Calculated properties

Ga2BaSb2O7 (R32, No. 155) by DFT-r2SCAN => density 4.84 g/cm³, energy above competing phases 6 meV/atom, cohesive energy 4.75 eV/atom
RuScSr2O6 (I4/m, No. 87) by DFT-r2SCAN => density 5.47 g/cm³, cohesive energy 5.87 eV/atom
LuK3Cl6 (R3, No. 146) by DFT-PBE => density 2.52 g/cm³, energy above competing phases 8 meV/atom, cohesive energy 3.69 eV/atom
Mg4P2Te (R-3m, No. 166) by r2SCAN+rVV10 => density 2.67 g/cm³, cohesive energy 3.11 eV/atom
RuFeF6 (R-3, No. 148) by r2SCAN+U => density 4.53 g/cm³
Li2GdBiI6 (P21/m) by r2SCAN+D4 => density 5.13 g/cm³, energy above competing phases 51 meV/atom, states at Fermi level 0.00 per eV per atom
Ca3Lu2C7 (I4/mmm) by DFT-r2SCAN => density 5.20 g/cm³, cohesive energy 5.89 eV/atom
MnBi2S4 (C2/m, No. 12) by DFT-r2SCAN => density 5.94 g/cm³, energy above competing phases 4 meV/atom, cohesive energy 3.42 eV/atom
Cr2NiGeO6 (R3, No. 146) by r2SCAN+U => density 5.68 g/cm³, energy above competing phases 25 meV/atom
GdBO3 (Pnma, No. 62) by r2SCAN+rVV10 => density 6.56 g/cm³, energy above competing phases 32 meV/atom, cohesive energy 7.16 eV/atom
monoclinic AgO by DFT-PBE => density 7.16 g/cm³, energy above competing phases 30 meV/atom, cohesive energy 2.89 eV/atom; vs expt.: density 7.44 g/cm³ (293 K)
MnSe (P4/nmm, No. 129) by DFT-PBE => density 5.12 g/cm³, cohesive energy 3.67 eV/atom, states at Fermi level 0.25 per eV per atom; vs expt.: MnSe (cubic, Fm-3m): density 5.59 g/cm³ (288 K); MnSe (α, Fm-3m): cohesive energy 697.9 kJ/mol (0 K, mass spectrometry)
BiPbNaTe3 (Cm, No. 8) by r2SCAN+rVV10 => density 6.90 g/cm³, cohesive energy 2.96 eV/atom
AlBaGe (P63/mmc, No. 194) by DFT-r2SCAN => density 4.62 g/cm³, cohesive energy 3.75 eV/atom, states at Fermi level 0.45 per eV per atom
TcI2Cl2 (P2/c) by DFT-r2SCAN => density 4.06 g/cm³, energy above competing phases 10 meV/atom, cohesive energy 2.87 eV/atom
Sr2HfNbO6 (P21/c) by DFT-r2SCAN => density 6.73 g/cm³, cohesive energy 6.68 eV/atom, states at Fermi level 0.202 per eV per atom
PtFeSi (Pnma, No. 62) by DFT-r2SCAN => density 11.25 g/cm³, energy above competing phases 77 meV/atom, cohesive energy 5.43 eV/atom, states at Fermi level 0.31 per eV per atom
MoSr3O6 (P-31c, No. 163) by DFT-r2SCAN => density 4.63 g/cm³, energy above competing phases 36 meV/atom, cohesive energy 5.64 eV/atom
ThRuC6 (P6/mmm) by r2SCAN+rVV10 => density 7.03 g/cm³, cohesive energy 7.49 eV/atom, states at Fermi level 0.372 per eV per atom
Co2FeB (Pnma, No. 62) by DFT-PBE => density 8.02 g/cm³, cohesive energy 5.52 eV/atom, states at Fermi level 1.02 per eV per atom
Hg4OF2 (Cc) by r2SCAN+rVV10 => density 10.87 g/cm³, cohesive energy 1.99 eV/atom
FeP2O7 (P21, No. 4) by r2SCAN+U => density 2.82 g/cm³
V2F5 (C2/c, No. 15) by r2SCAN+U+rVV10 => density 3.93 g/cm³, energy above competing phases 23 meV/atom, states at Fermi level 0.46 per eV per atom
KZn4P3 (R-3m) by DFT-r2SCAN => density 4.10 g/cm³, energy above competing phases -8 meV/atom, cohesive energy 2.52 eV/atom